We ran HSE06 on r2SCAN+rVV10 geometries on the 180° domain wall on (10-10) in wurtzite Al0.667Mg0.167Hf0.167N (the zigzag inversion boundary IDB*, one random arrangement of 216 sites) (remark: not checked against measurements) and found that its wall energy is 168 mJ/m² and its mean areal energy barrier for flat-wall motion over one step is 308 mJ/m². We ran DFT-PBEsol on the 180° domain wall on (31-40) in wurtzite SiC (an IDB* with a kink every 3½ cells, whose step moves those kinks) (remark: not checked against measurements) and found that its wall energy is 526.4 mJ/m², its ΔE‡ for a one-step displacement of the whole domain wall, per wall area is 263.5 mJ/m² and its ΔP (across the wall) is 381.6 μC/cm2. We ran r2SCAN+rVV10 on the 180° domain wall on (010) in polar orthorhombic (Pca21) Hf0.917La0.042Ta0.042O2 (with the tetragonal pattern kept and the polar layers in register, one random arrangement of 216 sites) (remark: not checked against measurements; a layer may have turned towards the monoclinic phase) and found that its wall energy is 370 mJ/m². When the 180° wall between polar domains on the (21-30) plane of wurtzite GaN (IDB* with kinks 2.5 u.c. apart, migration step = shift of the existing kinks, +2% biaxial strain ⊥ c) is calculated with r2SCAN+rVV10 (remark: not checked against measurements), the wall energy is 344.4 mJ/m², the ΔE‡ for a one-step displacement of the whole domain wall, per wall area is 180.2 mJ/m², the zero-barrier field for rigid domain-wall motion at 0 K is 23 MV/cm and the ΔP (across the wall) is 253.5 μC/cm2. We ran r2SCAN on r2SCAN+rVV10 geometries on the 180° domain wall on (11-20) in wurtzite Al0.875La0.125N (the armchair inversion boundary, one random arrangement of 240 sites) (remark: not checked against measurements) and found that its wall energy is 255 mJ/m² and its mean areal energy barrier for flat-wall motion over one step is 258 mJ/m². We ran HSE06 on r2SCAN+rVV10 geometries on the 180° wall between polar domains on the (11-20) plane of wurtzite Zn0.750Cd0.250O (armchair IDB, one randomly generated alloy supercell, N = 240 sites) (remark: not checked against measurements) and found that its wall energy is 148 mJ/m² and its mean areal energy barrier for flat-wall motion over one step is 118 mJ/m². We ran LDA on r2SCAN+rVV10 geometries on the 180° wall between polar domains on the (21-30) plane of wurtzite GaP (IDB* inversion domain boundary, kinks every 2½ unit cells, wall step by motion of these kinks) (remark: not checked against measurements) and found that its wall energy is 295.7 mJ/m² and its ΔE‡ for a one-step displacement of the whole domain wall, per wall area is 195.2 mJ/m². We ran LDA on r2SCAN+rVV10 geometries on the 180° wall between polar domains on the (10-10) plane of wurtzite Al0.750Gd0.250N (IDB* (zigzag) domain wall, one random supercell of 216 sites, no configurational averaging) (remark: not checked against measurements) and found that its wall energy is 120 mJ/m² and its mean areal energy barrier for flat-wall motion over one step is 416 mJ/m².